Q: What does ωB97M-V/SMD//B3LYP-D4 give for the aqueous cleavage of the Si-Si bond of SiF<sub>3</sub>-SiH<sub>2</sub>CH<sub>3</sub> (a cluster model of carbon-doped silicon) by HF<sub>2</sub>⁻ (1 M etchant, 3 more waters treated explicitly, associative channel) (remark: this method missed its lab check; the change with temperature is unreliable)?
A: The effective activation Gibbs energy at 80 °C (maximum rise above the lowest preceding minimum, reactants included) is 88.6 kJ/mol and the common logarithm of the transition-state theory (TST) rate per bond per second in 1 molar etchant at 80 °C is -0.2.